Calculated properties

| Compound | Symmetry | Case | Functional | Ionisation energy [eV] |
|---|---|---|---|---|
| yttrium sulfate (Y2(SO4)3) | R-3c | (01-12) slab | r2SCAN | 8.1 |
| chalcopyrite Sb2SiZn | - | (101) slab | r2SCAN | 4.6 |
| ordered Mg0.75Cd0.25Se | Pmn21 | (010) slab | r2SCAN | 6.4 |
| inverse spinel nickel gallate | Imma | (001) slab | r2SCAN | 7.7 |
| ordered SrHf0.875Zr0.125N2 | C2/m | (12-1) slab | r2SCAN | 2.9 |
| Se4SnSr2 | Ama2 | (110) slab | r2SCAN+rVV10 | 6.2 |
| monoclinic Li2ZrO3 | C2/c | (10-1) surface | r2SCAN | 5.3 |
| NaBeSb | P63/mmc | (0001) surface | r2SCAN | 2.2 |
| Ag2ZnIn2S5 | Cm | (010) surface | r2SCAN+rVV10 | 5.7 |
| GeSi2O6 | Ibam | (110) surface | r2SCAN | 8.6 |
| Mg2Mn2Nb2O9 | P-3c1 | (0001) slab | r2SCAN | 4.3 |
| As2BaP | C2/m | (110) slab | r2SCAN | 3.4 |